[Ga(C2H8N2)3]³⁺(aq), octahedral, singlet, ligand bound by 6 amine N; ligand, in any protonation state: ethylenediamine
functional: B3LYP-D4/C-PCM with no outer waters
bond length from Ga to the ligand's amine N: 2.108 Å